Computed values

When TlKCl4 (I4_1/a) is calculated with PBEsol, the compression modulus is 13 GPa. We ran r2SCAN on Hg(Ag) in potassium tetrafluoroargentate(III) (KAgF4) (I4/mcm) (substituted fraction x = 1/4) and found that its M_tot per cell is 1 μ_B and its maximum site-projected spin moment is 0.352 μ_B. When the NaO2Cl (110) surface (C2/c) (12.9-Å-thick slab) is calculated with HISS, the EA is 1.02 eV. We ran PBEsol on a (11-20) thin film of CoFe2Mn (with a thickness of about 7 Å) (remark: doubtful) and found that its average DOS within approximately ±0.2 eV of the Fermi level is 1.259 states/eV per atom, its spin polarization ratio near the Fermi energy is -2.40 % and its maximum site-projected spin moment is 2.625 μ_B. When the AlNiCoTa (110) surface (F-43m) (4.2-Å-thick slab) is calculated with PBEsol, the E_surf is 2.24 J m⁻². We ran r²SCAN+D3(BJ)-ATM on a neutral In-on-Te antisite in Y10In3Te3 (P-62m) (32-atom cell) and found that its average DOS within approximately ±0.4 eV of the Fermi level is 0.714 states/eV per atom. We ran HSE06 on a (010) thin film of PdCa3 (approx. thickness 10 Å, La instead of the outermost Ca) and found that its E_vac − EF is 2.70 eV. When the Al5Pd4Co (101) surface (P4/mmm) (8.7-Å-thick slab) is calculated with HSE06, the magnetic moment per atom is 0.10 μB/atom. When the Ni4Ti (110) surface (I4/m) (11.9-Å-thick slab) is calculated with LDA (remark: doubtful: it includes the strain energy of another functional's geometry), the E_surf is 2.88 J m⁻². When Ga(B)^{0} in Ga4BAs5 (I-4) (40-atom supercell, elemental reference states) is calculated with rVV10 (remark: doubtful: it includes the strain energy of another functional's geometry), the E_form is -0.19 eV. We ran HSE06 on the MoTi4C4 (001) surface (I4/m) (6.5-Å-thick slab) and found that its average DOS within approximately ±0.2 eV of the Fermi level is 0.321 states/eV per atom. We ran PET-MAD-S 1.6 (machine-learned potential) on P(Se) (next to 1 Pb and 5 Sn) in Sn3PbSe4 (Cmmm) (substituted fraction x = 1/16) and found that its energy of substitution is 1.05 eV. We ran rVV10 on a nanosheet of RhFeSe2 (P-4m2) (3L) and found that its cleaving energy is 0.54 J m⁻². When a sheet of CoCl3 (C2/m) (2 layers) is calculated with HISS, the calculated energy band gap is 4.06 eV. We ran r2SCAN on Ba substituting for Y in YInSe2 (R-3m) (1 in 7) and found that its energy of substitution is 1.20 eV. We ran MACE-MPA-0 (machine-learned potential) on Zn7CaO8 (P3m1) and found that its C44 is 30.14 GPa and its Poisson's ratio (Hill) is 0.373. When the PbCoRuO6 (11-20) surface (P312) (10.1-Å-thick slab) is calculated with r2SCAN (remark: doubtful), the magnetic moment per atom is 0.11 μB/atom. When the (010) surface of Sc3Ta2NbC6 (C2/m) (4.8 Å film) is calculated with r²SCAN+SOC, the E_vac − EF is 3.91 eV. We ran EAM (force field) on PdPt4Zr (Cmcm) and found that its softest optical mode frequency at q = 0 (negative if unstable) is 48.22 1/cm. We ran LDA on the (10-11) surface of Ti10Sn7 (P-31m) (8.7 Å film) and found that its average DOS within approximately ±0.2 eV of the Fermi level is 1.173 states/eV per atom. We ran HSE06 on the (10-10) surface of Sc3Ga4Ge2 (P-62m) (11.9 Å film) and found that its average DOS within approximately ±0.2 eV of the Fermi level is 0.411 states/eV per atom. We ran r2SCAN on the Ir2MgO6 (001) surface (P4_2/mnm) (13.9-Å-thick slab) and found that its average nearest-neighbor distance is 1.894 angstrom, its film thickness t from the outermost nuclear positions is 13.62 angstrom and its smallest interatomic separation is 1.759 angstrom. When Nb substituting for W in TaWMo3N5 (P3m1) (1 in 4) is calculated with LDA (remark: doubtful: it includes the strain energy of another functional's geometry), the energy of substitution is -2.19 eV. We ran r²SCAN+rVV10 on CaNiCN (P4/nmm) and found that its average DOS within approximately ±0.2 eV of the Fermi level is 0.282 states/eV per atom.